We ran DFT (r2SCAN) on InRh3H [Pm-3m] and found that its total magnetic moment per atom is 0.00 μB per atom.

When Se6Br2 [C2] is calculated with r2SCAN+rVV10, the total magnetic moment per atom is 0.00 μB per atom.

When ZnP2 [Pna21] is calculated with r2SCANh, the total magnetic moment per atom is 0.00 μB per atom.

When AlLiNa2F6 [I41/acd] is calculated with r2SCAN+rVV10, the total magnetic moment per atom is 0.00 μB per atom.